We ran r2SCAN+rVV10//rev-vdW-DF2 on adsorbed TaI4 on Si-terminated TaSi2(10-12) (remark: the same calculation in rev-vdW-DF2 missed its lab check on binding energies) and found that its ΔG_ads (harmonic approximation, 200 °C, 10 Pa) is -2.36 eV, its ΔG_ads (harmonic approximation, 300 °C, 10 Pa) is -2.07 eV and its ΔG_ads (harmonic approximation, 400 °C, 10 Pa) is -1.79 eV. When Nb(CH3)3Cl2 adsorbed on Si-terminated NbSi2(10-12) is calculated with r2SCAN+rVV10//rev-vdW-DF2 (remark: the same calculation in rev-vdW-DF2 missed its lab check on binding energies), the ΔG_ads (harmonic approximation, 200 °C, 10 Pa) is 0.06 eV, the ΔG_ads (harmonic approximation, 300 °C, 10 Pa) is 0.42 eV and the ΔG_ads (harmonic approximation, 400 °C, 10 Pa) is 0.77 eV. We ran optB88-vdW//rev-vdW-DF2 on adsorbed CH3C(CH2)OH on the Ru/Si-terminated (110) surface of CsCl-type RuSi (remark: the same calculation in rev-vdW-DF2 missed its lab check on binding energies) and found that its ΔG_ads (harmonic approximation, 200 °C, 10 Pa) is 0.35 eV, its ΔG_ads (harmonic approximation, 300 °C, 10 Pa) is 0.61 eV and its ΔG_ads (harmonic approximation, 400 °C, 10 Pa) is 0.86 eV. We ran rev-vdW-DF2 on the AlH3(N(CH3)3) adsorbate on W(110) (remark: this method missed its lab check on binding energies) and found that its ΔG_ads (harmonic approximation, 200 °C, 10 Pa) is -2.46 eV, its ΔG_ads (harmonic approximation, 300 °C, 10 Pa) is -2.18 eV and its ΔG_ads (harmonic approximation, 400 °C, 10 Pa) is -1.91 eV. We ran rev-vdW-DF2 on AlHI2 adsorbed on Al/Sc-terminated Al3Sc(111) (remark: this method missed its lab check on binding energies; some starts fell apart, so it may be short-lived) and found that its ΔG_ads (harmonic approximation, 200 °C, 10 Pa) is -0.94 eV, its ΔG_ads (harmonic approximation, 300 °C, 10 Pa) is -0.68 eV and its ΔG_ads (harmonic approximation, 400 °C, 10 Pa) is -0.43 eV. We ran RPBE//rev-vdW-DF2 on the MoOCl adsorbate on the Si termination of hexagonal MoSi2(10-11) (remark: the same calculation in rev-vdW-DF2 missed its lab check on binding energies) and found that its ΔG_ads (harmonic approximation, 200 °C, 10 Pa) is -2.37 eV, its ΔG_ads (harmonic approximation, 300 °C, 10 Pa) is -2.07 eV and its ΔG_ads (harmonic approximation, 400 °C, 10 Pa) is -1.76 eV. We ran rev-vdW-DF2 on Al(CH3CH(CH2)CH3)2I adsorbed on Al-terminated θ-CuAl2(001) (remark: this method missed its lab check on binding energies) and found that its ΔG_ads (harmonic approximation, 200 °C, 10 Pa) is -0.28 eV, its ΔG_ads (harmonic approximation, 300 °C, 10 Pa) is 0.01 eV and its ΔG_ads (harmonic approximation, 400 °C, 10 Pa) is 0.30 eV. We ran rev-vdW-DF2 on the Al(C2H5)2Cl adsorbate on the Al/Rh-terminated RhAl(110) facet (remark: this method missed its lab check on binding energies) and found that its ΔG_ads (harmonic approximation, 200 °C, 10 Pa) is -0.34 eV, its ΔG_ads (harmonic approximation, 300 °C, 10 Pa) is -0.05 eV and its ΔG_ads (harmonic approximation, 400 °C, 10 Pa) is 0.24 eV. We ran rev-vdW-DF2 on SiH3Cl adsorbed on Si-terminated IrSi(011) (axes b < a < c) (remark: this method missed its lab check on binding energies; some starts fell apart, so it may be short-lived) and found that its ΔG_ads (harmonic approximation, 200 °C, 10 Pa) is 0.69 eV, its ΔG_ads (harmonic approximation, 300 °C, 10 Pa) is 0.90 eV and its ΔG_ads (harmonic approximation, 400 °C, 10 Pa) is 1.11 eV. We ran RPBE//rev-vdW-DF2 on MoOF3 adsorbed on Mo(110) (remark: the same calculation in rev-vdW-DF2 missed its lab check on binding energies) and found that its ΔG_ads (harmonic approximation, 200 °C, 10 Pa) is -1.36 eV, its ΔG_ads (harmonic approximation, 300 °C, 10 Pa) is -1.05 eV and its ΔG_ads (harmonic approximation, 400 °C, 10 Pa) is -0.74 eV. When SiBrCl3* on Si-terminated TiSi2(021) (C49 phase, cell with a < c < b) is calculated with rev-vdW-DF2 (remark: this method missed its lab check on binding energies), the ΔG_ads (harmonic approximation, 200 °C, 10 Pa) is 0.88 eV, the ΔG_ads (harmonic approximation, 300 °C, 10 Pa) is 1.13 eV and the ΔG_ads (harmonic approximation, 400 °C, 10 Pa) is 1.37 eV. We ran optB88-vdW//rev-vdW-DF2 on Al(CH3CH(CH2)CH3)F2 adsorbed on Al-terminated Al3Ta(110) (remark: the same calculation in rev-vdW-DF2 missed its lab check on binding energies) and found that its ΔG_ads (harmonic approximation, 200 °C, 10 Pa) is -0.90 eV, its ΔG_ads (harmonic approximation, 300 °C, 10 Pa) is -0.61 eV and its ΔG_ads (harmonic approximation, 400 °C, 10 Pa) is -0.32 eV. When the Al(CH2CHCH2)I2 adsorbate on the Al/Co-terminated CoAl(110) facet is calculated with RPBE//rev-vdW-DF2 (remark: the same calculation in rev-vdW-DF2 missed its lab check on binding energies; an adsorbate has partly split; close to its periodic image, so may depend on the cell's size; some starts fell apart, so it may be short-lived), the ΔG_ads (harmonic approximation, 200 °C, 10 Pa) is 0.04 eV, the ΔG_ads (harmonic approximation, 300 °C, 10 Pa) is 0.37 eV and the ΔG_ads (harmonic approximation, 400 °C, 10 Pa) is 0.69 eV. When SiH2I2 adsorbed on the Si-terminated TiSi(210) surface (b < c < a) is calculated with r2SCAN+rVV10//rev-vdW-DF2 (remark: the same calculation in rev-vdW-DF2 missed its lab check on binding energies; some starts fell apart, so it may be short-lived), the ΔG_ads (harmonic approximation, 200 °C, 10 Pa) is -0.73 eV, the ΔG_ads (harmonic approximation, 300 °C, 10 Pa) is -0.47 eV and the ΔG_ads (harmonic approximation, 400 °C, 10 Pa) is -0.20 eV. When adsorbed Al(CH3)ClF on Al-terminated RuAl(100) is calculated with rev-vdW-DF2 (remark: this method missed its lab check on binding energies), the ΔG_ads (harmonic approximation, 200 °C, 10 Pa) is -0.91 eV, the ΔG_ads (harmonic approximation, 300 °C, 10 Pa) is -0.62 eV and the ΔG_ads (harmonic approximation, 400 °C, 10 Pa) is -0.34 eV. We ran RPBE//rev-vdW-DF2 on Ru(PhEt)(chd) adsorbed on Ru(10-15) (PhEt: ethylbenzene, chd: 1,3-cyclohexadiene) (remark: the same calculation in rev-vdW-DF2 missed its lab check on binding energies; a bond is so stretched that an adsorbate may be little more than its pieces; some starts fell apart, so it may be short-lived) and found that its ΔG_ads (harmonic approximation, 200 °C, 10 Pa) is -1.04 eV, its ΔG_ads (harmonic approximation, 300 °C, 10 Pa) is -0.74 eV and its ΔG_ads (harmonic approximation, 400 °C, 10 Pa) is -0.43 eV.